| Formula | Space group | Case | Method | Remark | Result |
|---|---|---|---|---|---|
| reaction Co(tmeda)Cl2(g) + 8/3 SiH4(g) → CoSi2(s) + tmeda(g) + 2/3 SiHCl3(g) + 5 H2(g) | - | tmeda: tetramethylethylenediamine | ωB97M-V with measured sublimation enthalpies and rev-vdW-DF2's formation energy of the solid | this method missed its lab check | change in enthalpy on reaction, ΔH, at 298 K -2.02 eV |
| gallium(III) arsenide | - | substitutional P on the Ga site, neutral charge state | HSE06 | from a small supercell, whose images affect the defect strongly | P–As distance to the 4 nearest As neighbors 2.50 Å |
| bare Cu(111) versus methylated amorphous SiO2 (a model of SiOCH), with 2.8 Si-CH3 and 1.4 OH per nm² | - | initial uptake of (ethylcyclopentadienyl)(pyrrolyl)ruthenium after the inhibitor bis(dimethylamino)dimethylsilane (100 Pa; a full layer wherever it stays), precursor at 10 Pa | transition-state theory on optB88-vdW//r2SCAN+rVV10 (no better than guessing on published processes) | r2SCAN+rVV10 missed its lab check on sticking probabilities; first steps on ideal surfaces, not a film's selectivity; one patch of a glass that a learned potential made; the limits are for a further step that takes 1 s or no time; the slab may have a lower form; this approach missed its lab check on selectivity; uptake on Cu(111) may be too high; uptake on SiOCH is rough | lower bound on the base-10 logarithm of the uptake rate on Cu(111) relative to SiOCH at 150 °C 5.6; lower bound on the base-10 logarithm of the uptake rate on Cu(111) relative to SiOCH at 250 °C 2.9; lower bound on the base-10 logarithm of the uptake rate on Cu(111) relative to SiOCH at 350 °C 2.0; upper bound on log10 of the uptake-rate ratio, Cu(111) to SiOCH, at 150 °C 12.7; upper bound on log10 of the uptake-rate ratio, Cu(111) to SiOCH, at 250 °C 6.8; upper bound on log10 of the uptake-rate ratio, Cu(111) to SiOCH, at 350 °C 5.2 |
| rhombohedral aluminum trifluoride | - | substitutional Ta on the Al site | DD-RSH-CAM | - | luminescence band width at room temperature for capture of an electron by the defect with charge +2 0.98 eV |
| germanium | Fd-3m, no. 227 | (110) biaxial tension, equal in-plane strains, zero out-of-plane normal stress | r²SCAN | - | E_strain at 0.8% biaxial strain 1.6 meV/atom; E_strain at 2% biaxial strain 9.5 meV/atom; E_strain at 4% biaxial strain 36.1 meV/atom; E_strain at 6% biaxial strain 76.7 meV/atom; E_strain at 8% biaxial strain 129.3 meV/atom; E_strain at 10% biaxial strain 191.2 meV/atom |
| c-boron nitride | - | Ti interstitial | r2SCAN with HSE06 band edges | a lower state may be missing; not converged with the cell's size; less sure for a partly filled d or f shell; a charge may not be stable; the host's gap may be too narrow | trap level Et − Ev (+1/0) 3.23 eV; trap depth Ec − Et (+1/0) 2.56 eV |
| the reaction acac* → CH3C(O)CC(CH3)O* + H* on Ru/Si-terminated CsCl-type RuSi(110) | - | acac: acetylacetonate | rev-vdW-DF2 | this method missed its lab check | activation barrier relative to the adsorbed reactant 0.59 eV |
| clean W(110) | - | tetrakis(ethylmethylamido)hafnium adsorbed on a full inhibitor layer of butanal (bound by butanal → C4H7O* + ½ H2; 4.0 per nm²), less one molecule per cell,, at a gas pressure of 10 Pa, in a 1.48 nm² simulation cell | transition-state theory on rev-vdW-DF2//r2SCAN+rVV10 | not checked against measurements; with estimated vibrations | base-10 logarithm of the equilibrium fractional coverage of the intact adsorbate at 250 °C, without reactions -8.6 |
| the reaction Rh(MeCp)* + O* → Rh(cyclo[C(CH2)CHCHCHCH])* + OH* on Rh(111) | - | - | r2SCAN+rVV10//rev-vdW-DF2 | the same calculation in rev-vdW-DF2 missed its lab check; the barrier may be too low, as DFT didn't follow the whole path; the slab's lower magnetic state isn't used | ETS − EIS, with the reactants adsorbed separately as the initial state 1.13 eV |
| electron-induced cleavage of a free SbH2(SH) molecule into neutral SbH2, the SH⁺ fragment ion and 2 outgoing electrons | - | - | CCSD(T)//ωB97X-D3(BJ) | not checked against measurements | minimum energy thermochemically required for the reaction at 0 K 12.81 eV |
| gaseous CHF3 | - | - | PBE0-D3(BJ) | - | molecular dipole moment 1.58 D; HOMO energy (E_HOMO) -11.39 eV; calculated HOMO/LUMO gap, ΔE(H-L) 11.34 eV; zero-point vibrational energy (ZPVE) 66.6 kJ/mol; S° at 298 K 260 J/(mol K) |
| aluminum nitride | - | N antisite on the Al site, charge -2, spin 1, about Cs symmetry, nucleus: N with 3 Al at 1.79 to 1.80 Å, 2.76 Å from the atom with the most spin, mean of 2 alike | PBEsol on HSE06 geometries | - | isotropic hyperfine parameter A_iso of ¹⁴N 6.39 MHz; axial part b of the ¹⁴N hyperfine interaction (A∥ = a_iso + 2b) 1.96 MHz; ¹⁴N nuclear quadrupole coupling constant -0.25 MHz; Voronoi spin population of the atom 0.079 electrons |
| Mo-terminated A15 Mo3Si(110) with a flat, clean surface | - | cut with its top layer 0.86 Å above the next (Mo) layer, termination variant 1, primitive surface cell | r2SCAN + Boltzmann transport | this method missed its lab check on pure metals | diffuse scattering fraction 1 - p (0 for specular scattering) 0.333; direction-averaged (ρ − ρ_bulk)·d per surface of a thick film 5.70 μΩ cm nm; Δρ·d per surface, thick-film limit, I ∥ [001] 2.62 μΩ cm nm; Δρ·d per surface, thick-film limit, I ∥ [1-10] 8.78 μΩ cm nm; diffuse scattering fraction 1 - p before relaxation (0 for specular scattering) 0.373; Δρ·d per surface, thick-film limit, p = 0 17.12 μΩ cm nm |
| polar orthorhombic (Pca21) ZrO2 with In on 3.12% of the cation sites and Nb on 3.12% of the cation sites | - | stress-free, one quasi-random Zr30InNbO64 cell, single domain, axis 1 the long one and 3 along the polarization as counted from fluorite | HSE06 | not checked against measurements | piezoelectric tensor component e33 -1.48 C m⁻²; piezoelectric tensor component e31 -2.37 C m⁻²; piezoelectric tensor component e32 -1.89 C m⁻²; piezoelectric tensor component e15 -0.37 C m⁻²; piezoelectric tensor component e24 0.65 C m⁻² |
| niobium- and nitrogen-doped tetragonal Hf0.5Zr0.5O2 (space group P42/nmc) with Nb on 12.5% of the cation sites and N on 6.25% of the anion sites | - | σ = 0, single SQS configuration, Hf14Zr14Nb4O60N4 | r2SCAN+rVV10 | - | ECN of O 3.1; mean O bond length 2.122 Å; ECN of N 2.5; mean N bond length 2.011 Å |
| Ag | Fm-3m | interstitial Cl | RPBE | not checked against measurements | site energy of Cl relative to its most favourable site, E_f − E_f,min 1.67 eV |
| an isolated pair of neutral Mn and W atoms | - | lowest electronic state found, spin-unrestricted | scalar-relativistic r2SCAN | - | N↑ − N↓ at 0.3 Å separation 5; N↑ − N↓ at 0.35 Å separation 5; N↑ − N↓ at 0.4 Å separation 3; N↑ − N↓ at 0.45 Å separation 3; N↑ − N↓ at 0.5 Å separation 3; N↑ − N↓ at 0.6 Å separation 3 |
| isolated Na⁰–Tl⁰ atom pair | - | lowest electronic state found, relative to the separated-atom limit | scalar-relativistic Hartree-Fock | not checked against measurements | interaction energy at a separation of 0.6 Å 760.8 eV; interaction energy at a separation of 0.7 Å 451.9 eV; interaction energy at a separation of 0.8 Å 283.1 eV |
| a Ga dangling bond (backed by two As and one O) near the interface of Al2O3 on Ga-terminated GaAs(001) | - | 0.5 Å into the GaAs from interface 2, the lower cation-terminated (001) face of GaAs against Al2O3 | TASK | one site in one model; the same calculation in HSE06 failed its lab check on Si and SiC | Hubbard U of the defect level, U_eff, with q = 0 as the middle charge state 0.43 eV |
| In-Ga-Zn oxide (amorphous, 1:3:6 metal atomic ratio) | - | Ga atom (neighbours O at 1.80, 1.83, 1.84 and 1.90 Å; nearest metal Zn at 2.77 Å; 3.07 Å from the defect) at an O vacancy (charge +1; the missing O was bonded to 1 Ga and 3 Zn; nearest metals Zn at 2.1 Å, Zn at 2.2 Å, Zn at 2.5 Å, Ga at 2.5 Å and Ga at 3.1 Å) | r²SCAN | a learned potential made the glass; this form is never the stable one in HSE06 | s contribution to the local spin moment in the PAW sphere 0.002 electrons; p-electron spin moment of the atom within its PAW sphere 0.005 electrons; d contribution to the atomic spin moment inside the PAW sphere 0.003 electrons |
| gas-phase reaction Si(CH3)3(OCH3) + SiH3NHSiH3 → Si(CH3)3(N(SiH3)2) + CH3OH | - | second reactant: a molecular model of an imide bridge; surface modeled: silicon nitride | transition-state theory with Eckart tunneling on ωB97M-V//ωB97X-D3(BJ) | not checked against measurements | log₁₀ of the rate coefficient in cm³ molecule⁻¹ s⁻¹ at 100 °C in the high-pressure limit -38.8; log₁₀ of the rate coefficient in cm³ molecule⁻¹ s⁻¹ at 200 °C in the high-pressure limit -34.0; log₁₀ of the rate coefficient in cm³ molecule⁻¹ s⁻¹ at 300 °C in the high-pressure limit -30.9; log₁₀ of the rate coefficient in cm³ molecule⁻¹ s⁻¹ at 400 °C in the high-pressure limit -28.6 |
| sinoite (disilicon dinitride oxide) | - | substitutional Ca on the Si site | HSE06 | this charge state isn't settled | closest calcium–oxygen distance, charge state +4 2.26 Å; off-center displacement of Ca (charge state +4) 2.90 Å; closest calcium–oxygen distance, charge state +2 2.07 Å; off-center displacement of Ca (charge state +2) 3.02 Å; closest calcium–oxygen distance, charge state 0 2.06 Å; off-center displacement of Ca (charge state 0) 1.98 Å |
| the gas-phase ion-pair formation e⁻ + W(CO)5(NH3) → W(CO)4(NH3)⁻ + CO⁺ + e⁻ | - | - | B2GP-PLYP-D3(BJ)//ωB97X-D3(BJ) | not checked against measurements | minimum energy thermochemically required for the reaction at 0 K 14.67 eV |
| layered hexagonal (held flat) AlN with B on 4.17% of the cation sites | - | clamped to the wurtzite phase's (0001) plane at 0% biaxial strain, one quasi-random Al46B2N48 cell | LDA | not checked against measurements | energy relative to the wz film 403.9 meV per formula unit |